hexagonal Ac3AlVS7 [P63] / r²SCAN / calculated E_g^dir: 1.83 eV / calculated energy gap including spin-orbit interaction: 1.73 eV